An In atom (bonded to 6 O at 2.14 to 2.28 Å) in In-Ga-Zn oxide (amorphous, 4:2:3 metal atomic ratio) (quenched structure 2, no defects) was studied in LAK on r²SCAN geometries (remark: such values missed their lab check, which had only other elements; a learned potential made the glass), where its ¹¹⁵In quadrupolar coupling constant C_Q equals 88 MHz.
Within r2SCAN, an In atom (bonded to 6 O; 3.14 Å from the defect) at interstitial H (charge -1; as a hydroxyl; nearest metals Ga at 2.4 Å, Ga at 2.4 Å, In at 2.6 Å, In at 2.7 Å and In at 2.9 Å) in amorphous InGaZnO4 cooled from the melt at 3 K/ps (remark: such values missed their lab check, which had only other elements; a learned potential made the glass; metals trap two of the electrons, and in HSE06 such forms are almost never as stable as charge +1) is found to have a ¹¹⁵In quadrupolar coupling constant C_Q of 183 MHz and an asymmetry parameter η of the electric field gradient tensor of 0.35.
Within LAK on r²SCAN geometries, an In atom (with a share of the trapped electrons; neighbours O at 2.10, 2.15, 2.25 and 2.30 Å; nearest metal In at 2.84 Å; 1.83 Å from the defect) at an O vacancy (charge 0; the missing O was bonded to 4 In; nearest metals In at 1.7 Å, In at 1.8 Å, In at 2.5 Å, Zn at 2.9 Å and In at 2.9 Å) in amorphous In-Zn oxide (In:Zn = 1:2) (remark: such values missed their lab check, which had only other elements; a learned potential made the glass; includes a lasting rearrangement of the glass) is found to have a ¹¹⁵In quadrupolar coupling constant C_Q of 295 MHz and an asymmetry parameter η of the electric field gradient tensor of 0.26.
An In atom (bonded to 5 O; to 6 O without the defect; 2.32 Å from the defect) at an O vacancy holding one H (charge +1; as H on metal; the missing O was bonded to 3 In and 1 Zn; nearest metals Zn at 1.8 Å, In at 2.2 Å, In at 2.3 Å, In at 2.5 Å and In at 3.6 Å) in In-Ga-Zn oxide (amorphous, 5:1:3 metal atomic ratio) was studied in r2SCAN (remark: such values missed their lab check, which had only other elements; a learned potential made the glass), where its ¹¹⁵In quadrupolar coupling constant C_Q equals -205 MHz and its asymmetry parameter η of the electric field gradient tensor equals 0.31.